Computed values

surface-bound CH3CH(CH3)NH2 on silicon-terminated CoSi2(111)
functional: RPBE//rev-vdW-DF2
remark: the same calculation in rev-vdW-DF2 missed its lab check
adsorbate binding energy (negative = attractive): -0.47 eV
reaction energy to form it from the gases CH4, NH3 and H2: 2.09 eV

SiMe3(OMe) adsorbed on α-cristobalite SiO2(101) with 4.9 single silanols per nm², molecular adsorbate, areal density 0.61 nm⁻²
functional: ωB97M-V//r2SCAN+rVV10
remark: the same calculation in r2SCAN+rVV10 missed its lab check
electronic adsorption energy ΔE_ads, exothermic negative: -0.84 eV

CO on C/Mo(110) at an C precoverage of 8.9 atoms/nm², slab area 1.12 × 10⁻¹⁴ cm² per cell
functional: rev-vdW-DF2
remark: this method missed its lab check on clean surfaces; the surface itself rearranges; the layer rearranges into a higher form than its reference, and a lower one may exist; the layer has a lower arrangement that the search missed; may include a further rebuilding of the surface
adsorbate binding energy (negative = attractive): -2.35 eV
adsorption energy penalty vs. the clean surface (positive = weaker binding): -0.38 eV

F2 adsorbed on chlorinated monoclinic HfO2(-111), with 2.3 terminal Cl and 6.9 bridging Cl per nm², coverage 0.76 per nm², intact
functional: HSE06-D3//r2SCAN+rVV10
remark: not checked against measurements; at best metastable, as a reacted form is lower in r2SCAN+rVV10
electronic adsorption energy ΔE_ads, exothermic negative: 0.15 eV